ωB97M-V//ωB97X-D3(BJ) gives gaseous YCl2(OH2) (name: aquadichloroyttrium) (remark: not checked against measurements) an electron affinity (adiabatic, anion in loosely held pieces) of 0.98 eV. r2SCAN on HSE06 geometries predicts that an O-site vacancy (V_O) in hexagonal lanthanum(III) oxide (P3̄m1, #164) (charge -1, spin 1/2, on the O site with 6 La at a mean 2.73 Å, about C3v symmetry, nucleus: La with 7 O at 2.37 to 2.82 Å, with the most spin, mean of 3 alike) (remark: hardly checked against measurements for such a metal; this charge is never the stable one; the defect's images may have set the spin's place; the orbital term is left out, and may be large; the isotropic part lacks core polarization) has an isotropic hyperfine constant a_iso of ¹³⁹La of -2.22 MHz and an axial component T of the ¹³⁹La A-tensor (A∥ = a_iso + 2T) of 4.40 MHz. LAK with a full core hole on r2SCAN geometries gives an O atom (neighbours Ga at 1.83 Å (which has 3 O), Zn at 2.04 Å (4 O), Zn at 2.12 Å (4 O), Zn at 2.21 Å (3 O); 2.49 Å from the defect) at an O vacancy (charge 0; the missing O was bonded to 1 Ga and 3 Zn; nearest metals Zn at 1.4 Å, Zn at 1.6 Å, Zn at 2.0 Å, Ga at 2.5 Å and Zn at 2.9 Å) in amorphous indium gallium zinc oxide with an atomic ratio of In:Ga:Zn = 1:3:6 (remark: such values missed their lab check; a learned potential made the glass) an O K-edge absorption onset shift relative to the same atom without the defect of -0.90 eV and an O K-edge XAS centroid shift vs. the same atom in the defect-free structure of -0.24 eV. r2SCAN+rVV10 gives a single W adatom on the Ta(110) surface alloy with 25 at.% Al in the outermost layer (remark: the added element's arrangement is assumed) a minimum adatom–Ta distance at the TS of the lowest-barrier hop of 2.41 angstrom, a perpendicular height at the transition state for the most favourable hop, referenced to the clean surface's highest atom of 1.70 angstrom, a net Bader charge at the saddle point of the lowest-energy hopping path of -1.08 e and a Hirshfeld spin moment (absolute value) of the diffusing adatom at the top of the lowest hopping barrier of 1.04 μ_B. BEEF-vdW on rescaled rev-vdW-DF2 geometries gives P substituting for one Pd atom in the first layer of the Pd(111) surface (remark: the same calculation in rev-vdW-DF2 missed its lab check on pure metals) a P-on-Pd defect formation energy E_f (chemical potentials: gas-phase PH₃ − 3/2 H₂ for P, elemental solid for Pd) of -1.74 eV and an impurity segregation energy, E(this site) − E(same site type 4.5 Å deep) of -0.66 eV. PBEsol gives anatase TiO₂ co-doped with 1 Ga and 1 Ta on Ti sites per 8 formula units (most stable configuration found, fully relaxed cell) (remark: the same calculation in r2SCAN+rVV10 missed its lab check; these methods wrongly put other TiO2 phases below rutile) a total energy referenced to the rutile polymorph of -48.8 meV per formula unit. B2GP-PLYP-D3(BJ)//ωB97X-D3(BJ) gives the reaction GaClI₂(g) → GaClI(g) + I(g) (remark: not checked against measurements) an energy required to break the bond at T = 0 K of 2.87 eV. r2SCAN+rVV10 predicts that the reaction O-H* + SiH3(NiPr2) → O-SiH3* + HNiPr2 (first ligand exchange) on amorphous SiO₂ with 4.1 OH/nm² (A = 1.45 nm² per surface cell) (remark: one patch of a glass that a learned potential made; the reference surface relaxed to a lower form) has a change in activation energy on including ZPE, with the adsorbed state as the initial state of 0.09 eV, a zero-point correction to E_TS, with the separated reactants as the zero of energy of 0.09 eV, a ZPE correction to the adsorption energy of the unreacted adsorbed state of 0.00 eV and a difference in zero-point energy between the separated products and the separated reactants (products minus reactants) of 0.04 eV. optB88-vdW//rev-vdW-DF2 gives CH₃C(CH₂)OH adsorbed on the Ir(111) surface (remark: the same calculation in rev-vdW-DF2 missed its lab check on binding energies) a harmonic Gibbs free energy of adsorption at 10 Pa and 200 °C of -0.11 eV, a harmonic Gibbs free energy of adsorption at 10 Pa and 300 °C of 0.18 eV and a harmonic Gibbs free energy of adsorption at 10 Pa and 400 °C of 0.47 eV. rev-vdW-DF2 gives the reaction CH3CH2CH* → CH3CH2C* + H* on Si-terminated hexagonal MoSi2(10-11) a transition-state C–H bond length for the bond being broken of 1.59 angstrom, a magnitude of the imaginary vibrational wavenumber at the saddle point, slab kept rigid of 995 cm⁻¹, a Q_ads^TS (Bader, net) of -1.43 e and a zero-point vibrational energy correction to the forward reaction barrier of -0.16 eV. PBE0-D3(BJ)//ωB97X-D3(BJ) predicts that the protonolysis reaction MoF₆ + (CH₃)₃CNH₂ → Mo((CH₃)₃CNH)F₅ + HF in the gas phase (remark: the same calculation in ωB97M-V missed its lab check on transition metals' reaction enthalpies) has a reaction enthalpy ΔH_r (298 K) of -0.7 kJ mol⁻¹. ωB97M-V//ωB97X-D3(BJ) predicts that gaseous RhMe(CO) (name: carbonyl(methyl)rhodium) has a Rh 4d character of the orbital vacated on vertical ionization of 78 %, a Rh 5s character of the orbital vacated on vertical ionization of 13 %, a C 2p character of the orbital vacated on vertical ionization of 5 % and a r.m.s. radius of the orbital that loses an electron on vertical ionisation of 1.2 angstrom. B2GP-PLYP-D3(BJ)//ωB97X-D3(BJ) gives the gas-phase dissociative ionization e⁻ + Ru(dmbd)(CO) → Ru(dmbd)⁺ + CO + 2 e⁻ (dmbd: 2,3-dimethylbutadiene) (remark: not checked against measurements) a 0 K thermochemical limit for the reaction of 8.60 eV. r2SCAN + SOC gives In₃Te₄ (R3̄m, #166) (crystal structure from r2SCAN) (remark: without dispersion, so weakly bound layers or chains may lie too far apart) a ρλ along the a axis at constant λ of 30.7 ×10⁻¹⁶ Ω m², a ρ₀λ product along c (constant mean free path approximation) of 193 ×10⁻¹⁶ Ω m² and a ρ_0λ from the directionally averaged conductivity in the constant-mean-free-path approximation of 42.7 ×10⁻¹⁶ Ω m². r2SCAN on r2SCAN+rVV10 geometries gives intact adsorbed SiMe3F on amorphous Al2O3 with 7.2 OH per nm² (coverage 0.90 per nm²) (remark: one small patch, and a learned potential made the glass; the surface is metastable, as it has a lower form) a vacuum-level shift upon adsorption (vs. the adsorbate-free surface) of -0.72 eV. LAK ΔSCF on r2SCAN geometries predicts that a Ga atom (neighbours O at 1.81, 1.86 and 1.97 Å; H at 1.56 Å; nearest metal Zn at 2.87 Å; 1.56 Å from the defect) at an O vacancy holding two H (charge 0; as two H on metals; the missing O was bonded to 2 Ga and 1 Zn; nearest metals Ga at 1.9 Å, Zn at 1.9 Å, Ga at 2.2 Å, Ga at 2.8 Å and In at 3.6 Å) in amorphous In-Ga-Zn oxide (In:Ga:Zn = 2:1:1) (remark: not checked against measurements; a learned potential made the glass; includes a lasting rearrangement of the glass) has a XPS chemical shift ΔE_b of the Ga 2p level relative to its mean in the defect-free film of 0.29 eV. PBEsol (partly with r2SCAN force constants) + T-matrix and Boltzmann transport predicts that substitutional As (As_Ge) in germanium (Ge) (q = +1, defect density 1×10²⁰ cm⁻³, RTA at 300 K, without phonon-carrier scattering) (remark: the same calculation in r2SCAN missed its lab check on dopants that give free carriers; the host's gap nearly or wholly closes in this functional) has a frequency below which phonons contribute 50% of κ_L of 1.3 THz and a phonon mean free path at 50% cumulative thermal conductivity of 470 nm. r2SCAN predicts that a Si dangling bond (backed by two Si and one Ge) with added H near the interface of HfO2/SiO2 on Si0.75Ge0.25(001) strained to Si (0.5 Å into the Si0.75Ge0.25 from interface 1, the upper (001) face of Si0.75Ge0.25 against SiO2) (remark: one site in one model; shallow levels aren't counted; a lower structure may be missing) has a stable charge state q for E_F anywhere in the Si₀.₇₅Ge₀.₂₅ band gap of 0.00 e. ωB97M-V//ωB97X-D3(BJ) predicts that gaseous Hf(NMe2)2(OH) (name: bis(dimethylamido)(hydroxo)hafnium) (remark: not checked against measurements) has a vertical ionization potential of 5.77 eV, an adiabatic ionization potential of 5.55 eV, a vertical EA of 0.09 eV, an adiabatic electron affinity of 0.26 eV and a vertical detachment energy of the anion of 0.54 eV. r2SCAN-D4/SMD//B3LYP-D4 predicts that the aqueous cleavage of the Si-O bond of Si(OH)-O at a corner of the cube Si8O12, whose other corners bear H (a cluster model of SiO2) by water (in neat water with 3 additional explicit waters, associative route) (remark: this method missed its lab check; the change with temperature is unreliable) has a log10(k_Eyring/s⁻¹) per bond at 80 °C in pure water of -1.5 and a log10(k_Eyring/s⁻¹) per bond at 160 °C in pure water of -0.6. PBE0-D3(BJ)//ωB97X-D3(BJ) gives the gas-phase dissociative ionization e⁻ + SiH(NMe2)3 → SiH(NMe2)2 + NMe2⁺ + 2 e⁻ (remark: not checked against measurements; a ground state's spin is unsure; the ion is taken intact, though it has a lower isomer) a 0 K thermochemical limit for the reaction of 12.59 eV. HSE06 on r2SCAN+rVV10 geometries predicts that Hf₀.₅Zr₀.₅O₂:Ca (3.12 cat%) in the monoclinic P21/c phase with compensating V_O on 1.56% of sites (ε_xx = ε_yy = +2% referred to the polar phase's (001) plane, this phase's own lowest-energy orientation, one SQS realization, Zr₁₆Hf₁₅CaO₆₃) (remark: not checked against measurements) has a theoretical energy gap (counting any defect levels) of 5.3 eV. optB88-vdW//r2SCAN+rVV10 predicts that MoO2Cl2 adsorbed on a full inhibitor layer of ethanethiol (bound by EtSH → C2H5S* + ½ H2; 5.9 per nm²) on clean molybdenum (110) surface (A = 1.54 nm² per cell) (remark: not checked against measurements; it binds more strongly between the inhibitors; the adsorbed precursor is ionized, so this holds only at about one per cell) has a molecular E_ads, negative for exothermic adsorption of -1.24 eV. scalar-relativistic LDA gives the carbon–silicon neutral-atom pair in isolation (lowest-energy electronic solution found, vs. two non-interacting atoms) (remark: not checked against measurements) a potential energy of interaction with the atoms 0.07 Å apart of 10884.3 eV, a potential energy of interaction with the atoms 0.1 Å apart of 6460.2 eV, a potential energy of interaction with the atoms 0.125 Å apart of 4537.7 eV, a potential energy of interaction with the atoms 0.15 Å apart of 3352.3 eV, a potential energy of interaction with the atoms 0.2 Å apart of 2033.1 eV and a potential energy of interaction with the atoms 0.25 Å apart of 1338.6 eV. LAK on r2SCAN geometries gives an In atom (bonded to 6 O; 2.83 Å from the defect) at interstitial H (charge +1; as a hydroxyl; nearest metals In at 2.4 Å, In at 2.8 Å, Zn at 2.8 Å, In at 2.8 Å and In at 2.9 Å) in amorphous indium gallium zinc oxide with an atomic ratio of In:Ga:Zn = 3:1:1 (remark: such values missed their lab check, which had only other elements; a learned potential made the glass) a ¹¹⁵In NQCC (C_Q) of 170 MHz. binary-encounter-Bethe (BEB) theory on Hartree-Fock orbitals with an ωB97M-V threshold gives gaseous BBr3(SMe2) (name: tribromo(dimethyl sulfide)boron) (remark: not checked against measurements) a 10 eV total electron ionisation (EI) cross-section of 0.0923 Å², a 12 eV total electron ionisation (EI) cross-section of 1.28 Å², a 15 eV total electron ionisation (EI) cross-section of 4.33 Å², a 20 eV total electron ionisation (EI) cross-section of 9.64 Å², a 30 eV total electron ionisation (EI) cross-section of 16.7 Å² and a 50 eV total electron ionisation (EI) cross-section of 21.9 Å². LAK on r2SCAN geometries predicts that bulk GaN (P63mc) in which silicon occupies 6.25% of the gallium positions (impurity density 2.7×10²¹ cm⁻³) (periodically repeated neutral dopants, lattice constants fixed at the undoped r2SCAN values, no SOC) (remark: not checked against measurements) has a number of delocalised electrons contributed per dopant of 1. r2SCAN gives an O atom (bonded to 1 Ga and 3 Zn; to 2 Ga and 2 Zn without the defect; 1.98 Å from the defect) at interstitial H (charge +1; as a hydroxyl; nearest metals Zn at 2.3 Å, Zn at 2.4 Å, Ga at 2.5 Å, In at 2.9 Å and In at 2.9 Å) in amorphous In-Ga-Zn oxide (In:Ga:Zn = 2:1:3) (remark: not checked against measurements; a learned potential made the glass; without the cell's charged background, about 0.2 eV higher per unit of positive charge; with the core hole its sign may differ) an initial-state O 1s binding energy relative to the average for oxygen in the defect-free film of -0.30 eV and an initial-state O 1s core-level shift (CLS) from the same atom's binding energy in the pristine structure of -0.74 eV. HSE06 (relaxed in HSE06) gives V_O in amorphous In-Ga-Zn-O (In:Ga:Zn = 1:3:2 at. ratio) (simulation cell of 168 atoms, sample ID 7) (remark: a learned potential made the glass; not checked against measurements; the RPA puts such levels lower in energy) a +2/0 transition level depth below the conduction band edge, from the global-minimum site of each charge state of 0.52 eV. CCSD(T)//ωB97X-D3(BJ) gives gas-phase negative ion formation via e⁻ + SeHF → SeF⁻ + H (remark: not checked against measurements) a 0 K thermochemical limit for the reaction of 0.83 eV. HSE06 predicts that a substitutional P impurity at the S site (P_S) in 3R-molybdenum(IV) sulfide (Wyckoff 3a site, 3-fold coordinated by Mo, mean neighbour distance 2.40 Å) (remark: may be too deep; not checked against measurements) has a charge-state transition level (0/-) referenced to the VBM of 0.10 eV and a charge-state transition level (0/-) under the CBM of 1.23 eV. rev-vdW-DF2 gives single Cd atom on freestanding 1H-TaS₂ monolayer with one S vacancy in the top S layer (transition state for permeation through the layer) a Δz from the sheet mid-plane (positive upward) of -0.38 angstrom, a Bader charge of Cd of 0.61 e, a site-projected moment of Cd (Hirshfeld scheme) of 0.00 μ_B, a N↑ − N↓ of 0 μ_B, a shortest Cd-S distance of 2.38 angstrom and a shortest Cd-Ta distance of 2.98 angstrom.